Computed values

formula & space group & theory & remark & result \\
\hline
BaAgCoF$_6$ & P1 & r²SCAN+U & - & elastic constant (C44) 26.1 GPa; elastic constant (C55) 17.4 GPa; elastic constant (C66) 18.1 GPa; elastic constant (C14) 1.0 GPa; elastic constant (C15) -0.2 GPa; elastic constant (C16) -2.1 GPa \\
HfNiP & Pnma & DFT (r2SCAN) & metallic, and in good metals electrons carry most of the heat & bulk over shear modulus 2.08; longitudinal sound speed 5.53 km/s; transverse sound speed 2.99 km/s; mean sound speed 3.34 km/s; Debye temperature 415 K; minimum lattice thermal conductivity 1.1 W/(m K) \\